Computed values

Within r2SCAN meta-GGA, Nb2B (P-3m1) (remark: doubtful: it includes the strain energy of another functional's geometry) is found to have a heat of formation of -0.35 eV/atom.